Computed values

formula  symmetry  theory  theoretical density [g/cc]  energy above the convex hull of competing phases [meV/atom]  crystal binding energy relative to isolated atoms [eV/atom]  measured
Bi₂O₃  #164  r²SCAN+rVV10  10.22  89  3.98  Bi2O3 (P21/c): cohesive energy = 3.61 eV per atom (heats of formation); Bi2O3 (α (bismite), P21/c): density = 9.371 g/cm³ (298 K, X-ray density)